HfZr2Ga3Al6 (space group Fmmm) was studied in DFT (r2SCAN), where its N(E) within ~0.4 eV of EF equals 0.297 states/eV per atom, its maximum zone-centre vibrational frequency of the computational cell equals 336.9 cm-1 and its mixing energy relative to HfGaAl2 and ZrGaAl2 in the I4/mmm structure equals 0.197 meV per atom.

WGe2 (space group I4/mmm) was studied in hybrid DFT (HSE06), where its ΔEf equals 0.1 eV atom⁻¹.